Formula  Space group  Case  Theory  Remark  Result
Au2GeSSe2  Imm2  -  PBEsol  without LO-TO splitting  top zone-centre optical mode 275 1/cm
Ga3La2Ca  P4/mmm  +2.4% uniaxial strain along [001]  BEEF-vdW  -  volume 26.7 A^3/atom
fcc Ir  Fm-3m  -1.6% biaxial strain in the (111) plane  LDA  -  ρλ figure of merit for basal-plane transport 3.700 10⁻¹⁶ Ω m²; (ρλ)_c 3.521 10⁻¹⁶ Ω m²; strain energy E_s 18.97 meV atom⁻¹; average in-plane stress (tensile positive) -14.86 GPa
Pt2ScYSb2  P-4m2  -  PBEsol  -  aggregate shear-wave velocity V_S 2.421 km/s; Debye temperature (elastic) 286.6 K
AlPdZrLi  F-43m  -  r2SCAN  -  hole effective mass m_h* harmonically averaged over directions 0.765 m_0
MoW2Ta2  I4mm  +1% uniaxial strain along [100]  PBEsol  -  electronic DOS in a window of about ±0.2 eV centered on the Fermi energy 0.496 states/eV per atom; strain energy E_s 1.724 meV atom⁻¹; applied uniaxial stress (σ > 0 for tension) 3.400 GPa
Hf2SnSiO8  C2/m  -  PBEsol  -  volume 11.1 A^3/atom
AgBa2Sb  R3m  -  PET-OMat-S (machine-learned potential)  -  E_form -0.61 eV/atom
Al2TeSe4  I4/m  -  PBEsol  -  C13 12.22 GPa; C33 89.13 GPa; C44 19.69 GPa; VRH Poisson's ratio 0.149; longitudinal wave speed c_L in a polycrystal 3.368 km/s; aggregate shear-wave velocity V_S 2.163 km/s
MgSr2TeO6  C2/m  -  DD-RSH-CAM  -  theoretical band gap E_g 6.39 eV
InTi2Hf3  Cmmm  -  HSE06  -  softest optical mode frequency at q = 0 (negative if unstable) 93.29 1/cm
AgIrCaBaN  Imma  -  PBEsol  -  volume 21.6 A^3/atom
In4SSe  C2/m  -  HSE06  without LO-TO splitting  top zone-centre optical mode 168 1/cm
MgHe2TiF6  Fm-3m  -  r2SCAN  -  volume 11.5 A^3/atom
Ni2Mo3Ta  Fmm2  -  SevenNet-l3i5 (machine-learned potential)  -  softest optical mode frequency at q = 0 (negative if unstable) 67.24 1/cm
SrAgLiGe2  I-4m2  -  PET-OMat-S (machine-learned potential)  -  bulk modulus B_0 46 GPa
laitakarite (Bi4Se3)  -  -4.5% uniaxial strain along [1-100]  r2SCAN+D3(BJ)  -  strain averaged over the two transverse directions 1.911 %
GaCd2KSe4  I-4  -  r2SCAN  -  calculated density 4.476 g/cc; avg. NN distance r_NN 2.572 angstrom; a 6.142 angstrom; c 12.78 angstrom; average distance from the K site to its 4 nearest neighbors 3.030 angstrom
AgGa3P2Se2  P-4m2  -  r2SCAN  -  E_form -0.51 eV/atom
Mg2CdHgZn2Te6  P2  -2.4% biaxial strain in the (001) plane  HSE06  -  maximum distance from Mg to its first-shell neighbors 2.796 angstrom; (001) out-of-plane strain 2.249 %
Zr3CN2  Immm  -  PBEsol  -  intrinsic resistivity at 300 K 12.5 micro-ohm cm
Na2MnSnSe4  I-4  -  HSE06  doubtful: it relaxed to a cell whose proportions differ from the given one's by over 8%  theoretical band gap E_g 2.46 eV
W3MoC4  Cm  -  PET-OMat-S (machine-learned potential)  -  modulus of rigidity (Hill average) 114.9 GPa; Hill-averaged Young's modulus 286.6 GPa; maximum phonon frequency at Γ (simulation cell) 643.5 1/cm; WC–MoC mixing energy (Cmcm endmembers as reference) -5.070 meV atom⁻¹; VRH Poisson's ratio 0.247; longitudinal wave speed c_L in a polycrystal 5.229 km/s
Zr3PdAl3Ge2  P-62m  -  r2SCAN  -  volume 17.5 A^3/atom